Computed values

Compound & Method & Remark & Adatom–Ru bond length (shortest) at the lowest-barrier diffusion transition state [Å] & Δz from the clean surface's topmost atom, at the saddle point of the hop with the lowest activation energy [Å] & Bader charge at the transition state of the lowest-barrier hop [e] & Magnitude of the adatom's Hirshfeld spin moment at the transition state of the lowest-barrier hop [μ_B] \\
\hline
single Mo adatom on the Ru(0001) surface whose outermost layer is one-quarter Au & r2SCAN+rVV10 & the slab's magnetism may be an artefact; the added element's arrangement is assumed & 2.16 & 1.73 & 0.60 & 2.17 \\